DFT results

r2SCAN meta-GGA gives a Zn atom (bonded to 4 O at 1.95 to 2.12 Å) in low-density a-InGaZnO$_4$ model with ρ = 4.75 g·cm⁻³ (quenched structure 6, no defects) (remark: such values missed their lab check; a learned potential made the glass) a quadrupole coupling C_Q of ⁶⁷Zn of 26.0 MHz and a field-gradient asymmetry η of 0.64.